Computed values

[LAK on r2SCAN geometries] a-In-Zn-O (cation ratio In:Zn = 1:3), O atom (bonded to 1 In and 3 Zn; 3.56 Å from the defect) at an O vacancy (charge +2; the missing O was bonded to 1 In and 3 Zn; nearest metals Zn at 2.1 Å, Zn at 2.1 Å, In at 2.5 Å, Zn at 2.8 Å and In at 3.3 Å) (remark: such values missed their lab check; a learned potential made the glass): ¹⁷O quadrupole coupling constant (C_Q) = -1.46 MHz
[HSE06 on r2SCAN geometries] amorphous In-Ga-Zn oxide (In:Ga:Zn = 1:4:1), O atom (bonded to 2 Ga and 1 Zn; 3.63 Å from the defect) at interstitial H (charge +1; as a hydroxyl; nearest metals Ga at 2.5 Å, Ga at 2.6 Å, Ga at 2.6 Å, Ga at 3.1 Å and Ga at 3.2 Å) (remark: such values missed their lab check; a learned potential made the glass): ¹⁷O quadrupole coupling constant (C_Q) = 5.75 MHz
[HSE06 on r2SCAN geometries] a-In-Ga-O (cation ratio In:Ga = 2:1), O atom (bonded to 1 In and 2 Ga; 3.30 Å from the defect) at interstitial H (charge +1; as a hydroxyl; nearest metals In at 2.5 Å, In at 2.7 Å, In at 2.7 Å, In at 2.8 Å and In at 2.9 Å) (remark: such values missed their lab check; a learned potential made the glass): ¹⁷O quadrupole coupling constant (C_Q) = 5.61 MHz
[HSE06 on r2SCAN geometries] a-In–Ga–Zn–O with cation ratio In:Ga:Zn = 3:1:1, O atom (bonded to 2 In and 1 Ga; 3.43 Å from the defect) at interstitial H (charge +1; as a hydroxyl; nearest metals Zn at 2.4 Å, In at 2.6 Å, In at 2.7 Å, In at 2.8 Å and In at 3.4 Å) (remark: such values missed their lab check; a learned potential made the glass): ¹⁷O quadrupole coupling constant (C_Q) = 5.54 MHz
[LAK on r2SCAN geometries] a-In-Ga-O (cation ratio In:Ga = 1:5), O atom (bonded to 4 Ga; 2.75 Å from the defect) at an O vacancy (charge +2; the missing O was bonded to 1 In and 2 Ga; nearest metals Ga at 2.2 Å, In at 2.3 Å, Ga at 2.7 Å, Ga at 2.9 Å and Ga at 3.3 Å) (remark: such values missed their lab check; a learned potential made the glass): ¹⁷O quadrupole coupling constant (C_Q) = -3.81 MHz
[LAK on r2SCAN geometries] a-In–Ga–Zn–O with cation ratio In:Ga:Zn = 3:2:1, O atom (bonded to 2 In, 1 Ga and 1 Zn; 2.85 Å from the defect) at an O vacancy (charge +2; the missing O was bonded to 1 In, 1 Ga and 1 Zn; nearest metals In at 2.2 Å, Ga at 2.5 Å, Zn at 2.7 Å, Zn at 2.7 Å and In at 3.5 Å) (remark: such values missed their lab check; a learned potential made the glass): ¹⁷O quadrupole coupling constant (C_Q) = -3.76 MHz
[LAK on r2SCAN geometries] amorphous Ga-Zn oxide (Ga:Zn = 1:5), O atom (bonded to 1 Ga and 2 Zn; to 1 Ga and 3 Zn without the defect; 2.85 Å from the defect) at an O vacancy holding two H (charge 0; as two H on metals; the missing O was bonded to 1 Ga and 3 Zn; nearest metals Ga at 1.8 Å, Zn at 2.0 Å, Zn at 2.7 Å, Zn at 2.8 Å and Zn at 3.1 Å) (remark: such values missed their lab check; a learned potential made the glass): ¹⁷O quadrupole coupling constant (C_Q) = 2.68 MHz
[HSE06 on r2SCAN geometries] a-In-Zn-O (cation ratio In:Zn = 1:5), O atom (of a hydroxyl; neighbours Zn at 2.01 Å (which has 4 O), Zn at 2.14 Å (4 O), In at 2.49 Å (6 O); H at 0.976 Å; 0.98 Å from the defect) at interstitial H (charge +1; as a hydroxyl; nearest metals Zn at 2.4 Å, Zn at 2.4 Å, Zn at 2.6 Å, Zn at 2.6 Å and In at 2.7 Å) (remark: such values missed their lab check; a learned potential made the glass): ¹⁷O quadrupole coupling constant (C_Q) = -5.52 MHz, η (EFG) = 0.02
[LAK on r2SCAN geometries] a-In-Zn-O (cation ratio In:Zn = 2:1), O atom (bonded to 2 In and 2 Zn; 2.91 Å from the defect) at an O vacancy (charge +2; the missing O was bonded to 3 In and 1 Zn; nearest metals In at 2.0 Å, Zn at 2.4 Å, In at 2.5 Å, In at 2.6 Å and Zn at 3.2 Å) (remark: such values missed their lab check; a learned potential made the glass; the sign means little, as η is near 1): ¹⁷O quadrupole coupling constant (C_Q) = -1.90 MHz
[LAK on r2SCAN geometries] a-In–Ga–Zn–O with cation ratio In:Ga:Zn = 2:3:1, O atom (bonded to 3 In and 1 Zn; 2.72 Å from the defect) at an O vacancy (charge 0; the missing O was bonded to 1 In, 1 Ga and 2 Zn; nearest metals Ga at 1.3 Å, Zn at 1.8 Å, Zn at 1.9 Å, In at 2.4 Å and In at 3.3 Å) (remark: such values missed their lab check; a learned potential made the glass; the sign means little, as η is near 1): ¹⁷O quadrupole coupling constant (C_Q) = 1.76 MHz
[r²SCAN] a-In–Ga–Zn–O with cation ratio In:Ga:Zn = 2:1:1, O atom (bonded to 3 In and 1 Ga; 2.64 Å from the defect) at an O vacancy (charge 0; the missing O was bonded to 1 In, 2 Ga and 1 Zn; nearest metals Ga at 1.6 Å, Ga at 1.6 Å, In at 2.2 Å, Zn at 2.4 Å and In at 3.7 Å) (remark: such values missed their lab check; a learned potential made the glass): ¹⁷O quadrupole coupling constant (C_Q) = -2.08 MHz, η (EFG) = 0.74
[r²SCAN] a-Ga-Zn-O (cation ratio Ga:Zn = 2:1), O atom (bonded to 2 Ga and 1 Zn; to 2 Ga and 2 Zn without the defect; 2.88 Å from the defect) at an O vacancy holding one H (charge -1; as H on metal; the missing O was bonded to 2 Ga and 1 Zn; nearest metals Ga at 1.4 Å, Zn at 1.8 Å, Ga at 2.2 Å, Ga at 3.1 Å and Ga at 3.2 Å) (remark: such values missed their lab check; a learned potential made the glass; metals trap two of the electrons): ¹⁷O quadrupole coupling constant (C_Q) = -5.09 MHz, η (EFG) = 0.67
[r²SCAN] amorphous In-Zn oxide (In:Zn = 1:2), O atom (bonded to 2 In and 2 Zn at 1.90 to 2.22 Å), defect-free, quenched sample 5 (remark: such values missed their lab check; a learned potential made the glass): ¹⁷O quadrupole coupling constant (C_Q) = -3.10 MHz, η (EFG) = 0.46
[LAK on r2SCAN geometries] amorphous In-Ga-Zn oxide (In:Ga:Zn = 10:1:1), O atom (of a hydroxyl; neighbours In at 2.14 Å (which has 5 O), In at 2.17 Å (6 O); H at 0.966 Å; 0.97 Å from the defect) at interstitial H (charge +1; as a hydroxyl; nearest metals In at 2.8 Å, Zn at 2.8 Å, In at 2.9 Å, Ga at 3.4 Å and In at 3.7 Å) (remark: such values missed their lab check; a learned potential made the glass; includes a lasting rearrangement of the glass; the sign means little, as η is near 1): ¹⁷O quadrupole coupling constant (C_Q) = -7.04 MHz, η (EFG) = 0.83
[HSE06 on r2SCAN geometries] amorphous Ga₂O₃, O atom (bonded to 3 Ga at 1.84 to 1.97 Å) (the lower in coupling of 2 such), non-defective cell, melt-quench realization 7 (remark: such values missed their lab check; a learned potential made the glass): ¹⁷O quadrupole coupling constant (C_Q) = 5.70 MHz
[HSE06 on r2SCAN geometries] amorphous Ga-Zn oxide (Ga:Zn = 5:1), O atom (bonded to 3 Ga at 1.82 to 1.95 Å), defect-free, quenched sample 7 (remark: such values missed their lab check; a learned potential made the glass): ¹⁷O quadrupole coupling constant (C_Q) = 4.71 MHz
[HSE06 on r2SCAN geometries] a-In–Ga–Zn–O with cation ratio In:Ga:Zn = 2:1:3, O atom (bonded to 1 In and 2 Ga; 3.34 Å from the defect) at an O vacancy holding one H (charge -1; as H on metal; the missing O was bonded to 3 In; nearest metals In at 2.1 Å, In at 2.6 Å, In at 2.6 Å, Ga at 2.6 Å and Ga at 3.1 Å) (remark: such values missed their lab check; a learned potential made the glass; the structure isn't a minimum in HSE06; it may ionize in a larger cell; metals trap two of the electrons, and in HSE06 such forms are almost never as stable as charge +1): ¹⁷O quadrupole coupling constant (C_Q) = 4.05 MHz
[LAK on r2SCAN geometries] amorphous In-Ga oxide (In:Ga = 1:2), O atom (bonded to 2 In and 1 Ga; 3.34 Å from the defect) at interstitial H (charge +1; as a hydroxyl; nearest metals In at 2.5 Å, In at 2.5 Å, In at 2.7 Å, Ga at 2.7 Å and Ga at 2.7 Å) (remark: such values missed their lab check; a learned potential made the glass): ¹⁷O quadrupole coupling constant (C_Q) = 5.21 MHz
[r²SCAN] amorphous In-Ga-Zn oxide (In:Ga:Zn = 1:2:1), O atom (bonded to 2 Ga and 1 Zn at 1.82 to 1.91 Å), defect-free, quenched sample 8 (remark: such values missed their lab check; a learned potential made the glass): ¹⁷O quadrupole coupling constant (C_Q) = 5.98 MHz, η (EFG) = 0.58
[HSE06 on r2SCAN geometries] amorphous In-Ga oxide (In:Ga = 3:1), O atom (bonded to 2 In and 1 Ga at 1.82 to 2.26 Å), defect-free, quenched sample 6 (remark: such values missed their lab check; a learned potential made the glass): ¹⁷O quadrupole coupling constant (C_Q) = 5.16 MHz
[HSE06 on r2SCAN geometries] amorphous In-Zn oxide (In:Zn = 5:1), O atom (bonded to 3 In; 2.87 Å from the defect) at an O vacancy (charge 0; the missing O was bonded to 3 In; nearest metals In at 1.8 Å, In at 1.9 Å, In at 2.2 Å, Zn at 3.4 Å and Zn at 3.5 Å) (remark: such values missed their lab check; a learned potential made the glass; it may ionize in a larger cell; includes a lasting rearrangement of the glass; the sign means little, as η is near 1): ¹⁷O quadrupole coupling constant (C_Q) = 3.04 MHz
[r²SCAN] low-density a-InGaZnO₄ (ρ = 5.53 g/cm³), O atom (bonded to 1 In, 1 Ga and 1 Zn; 3.42 Å from the defect) at interstitial H (charge +1; as a hydroxyl; nearest metals Zn at 2.4 Å, Ga at 2.7 Å, Zn at 2.8 Å, Ga at 2.8 Å and Zn at 2.9 Å) (remark: such values missed their lab check; a learned potential made the glass; the sign means little, as η is near 1): ¹⁷O quadrupole coupling constant (C_Q) = 4.76 MHz, η (EFG) = 0.92
[HSE06 on r2SCAN geometries] amorphous In-Zn oxide (In:Zn = 1:1), O atom (bonded to 2 In and 2 Zn at 1.96 to 2.23 Å), defect-free, quenched sample 6 (remark: such values missed their lab check; a learned potential made the glass; the sign means little, as η is near 1): ¹⁷O quadrupole coupling constant (C_Q) = 1.81 MHz
[r²SCAN] a-In–Ga–Zn–O with cation ratio In:Ga:Zn = 5:1:6, O atom (bonded to 2 In and 2 Zn; 2.92 Å from the defect) at an O vacancy holding one H (charge +1; as H on metal; the missing O was bonded to 3 In and 1 Zn; nearest metals Zn at 2.0 Å, In at 2.3 Å, In at 2.4 Å, In at 2.8 Å and In at 2.8 Å) (remark: such values missed their lab check; a learned potential made the glass; the sign means little, as η is near 1): ¹⁷O quadrupole coupling constant (C_Q) = 2.26 MHz, η (EFG) = 0.91